Computed values

Au2Ge2Sr3, slab model of the (001) surface, thickness ≈ 14 Å, indices referred to the ordered cell, Ca substituted for the outermost Sr by OFR2 → density of electronic states g(E) within roughly 0.2 eV on either side of the Fermi level 0.834 states/eV per atom
C2TiW (Pmm2, orthorhombic) by HSE06 → density of electronic states g(E) within roughly 0.4 eV on either side of the Fermi level 0.475 states/eV per atom
Mo4Nb5 (I4/mmm, tetragonal), (100) facet, 14.4 Å thick by PBEsol → density of electronic states g(E) within roughly 0.2 eV on either side of the Fermi level 0.885 states/eV per atom
Au2In3 (P63/mmc), (0001) surface, 19.9 Å film by WC (remark: doubtful: it includes the strain energy of another functional's geometry) → specific surface energy 0.75 J/m^2
IrMgSc2 (Fm-3m, cubic), (110) facet, 4.7 Å thick by v2-sregTM → calculated VBM–CBM gap 0.00 eV
CHf3N2Nb (I4mm, tetragonal), (100) facet, 6.7 Å thick by HSE06 → work function Φ 2.81 eV
CaIrNiP2 (I-4m2, tetragonal) by r2SCAN → unit cell dimension a 3.971 Å, cell length c 9.554 Å, theoretical density 7.781 g cm⁻³, nearest-neighbor distance averaged over all atoms 2.461 Å, shortest interatomic distance 2.296 Å
Au5Ba4Sr (P4/mmm, tetragonal) by HSE06 → density of electronic states g(E) within roughly 0.4 eV on either side of the Fermi level 0.648 states/eV per atom
Ni2PdSn4 (P-1, triclinic) by N12 → density of electronic states g(E) within roughly 0.4 eV on either side of the Fermi level 0.414 states/eV per atom
P2Pt4Sb4Sr (Cc, monoclinic) by SCAN0 → calculated VBM–CBM gap 1.30 eV
BaSeSrTe (R3m, rhombohedral), (11-20) facet, 4.6 Å thick by HSE06 → ionization potential 4.95 eV
B1 aluminum nitride by QSGW → calculated VBM–CBM gap 7.27 eV; vs experimental value: AlN (phase not stated): band gap 6.2 eV (298 K, second group's measurement, ±0.1 eV, optical absorption)
MgP4 (P21/c) by r2SCAN+rVV10 → threshold energy for strong absorption (10 per micrometer) 2.498 eV, 589 nm reflectivity 31.76 %, n at 589 nm 3.558, extinction coefficient κ (λ = 589 nm) 0.280, n at 193 nm 2.220, extinction coefficient κ (λ = 193 nm) 2.722
Ta4Ti4W3 (C2/m, monoclinic), (110) facet, 8.9 Å thick by GAM → work function Φ 4.17 eV
AgAu2Zn4 (R-3m, rhombohedral) by r2SCAN → density of electronic states g(E) within roughly 0.2 eV on either side of the Fermi level 0.265 states/eV per atom
AuSn3Sr3 (P-1, triclinic), neutral gold-on-tin antisite (Au(Sn)) (next to 2 Sn), supercell size: 28 atoms by r2SCAN → density of electronic states g(E) within roughly 0.4 eV on either side of the Fermi level 0.385 states/eV per atom